Computed values

ordered Ge$_{0.125}$Si$_{0.875}$ (space group P$\bar{4}$3m) by MACE-MPA-0 (machine-learned potential) → modulus of rigidity (Hill average) 47.52 GPa, E$_{VRH}$ 119.8 GPa, elastic stiffness constant C$_{11}$ 124.5 GPa, elastic stiffness constant C$_{12}$ 63.13 GPa, elastic stiffness constant C$_{44}$ 63.74 GPa
In2GaAsSb2 (space group Pmn21), -1.2% uniaxial strain along [100] by PET-OMat-S (machine-learned potential) → volume 31.7 Å³ per atom